{"formula": "AlTaNi2", "sg": "P4/mmm", "xc": "hybrid DFT (HSE06)", "Debye temperature derived from elastic moduli [K]": 383.5, "experiment": "AlTaNi2 (Heusler, Fm-3m): Debye temperature 299 K"}
{"formula": "CoRuCuAl2", "sg": "P4mm", "case": "+1.8% shear strain between [001] and [100]", "xc": "DFT (LDA)", "density of states within about 0.2 eV of the Fermi energy [states/eV per atom]": 0.711}
{"formula": "Y4Pb5Ge", "sg": "C2/m", "xc": "PET-MAD-S 1.6 (machine-learned potential)", "G_VRH [GPa]": 14.89, "polycrystalline Young's modulus (Hill) [GPa]": 40.99, "Hill-averaged Poisson ratio": 0.377, "polycrystalline P-wave velocity [km s⁻¹]": 2.955, "speed of sound (shear waves, polycrystal) [km s⁻¹]": 1.315, "Debye temperature derived from elastic moduli [K]": 145.1}
{"formula": "TiSnPtS6", "sg": "Cm", "xc": "rev-vdW-DF2", "remark": "doubtful", "electron effective mass m* [mₑ]": 0.72}
{"formula": "CH8N4O4Se", "sg": "P-1", "xc": "r²SCAN+D4", "calculated lowest direct band-gap energy E_dir [eV]": 4.900}
{"formula": "Hf3MnPd12", "sg": "P4/mmm", "case": "+3% shear strain between [001] and [110]", "xc": "HISS", "net magnetization [μB/atom]": 0.30}
{"formula": "PbPdPt2O6", "sg": "Cmmm", "xc": "DFT (r2SCAN)", "E_f [eV atom⁻¹]": -0.77}
{"formula": "W3S2Se4", "sg": "P3m1", "case": "+1% uniaxial strain along [11-20]", "xc": "r²SCAN+rVV10", "calculated lowest direct band-gap energy E_dir [eV]": 0.803}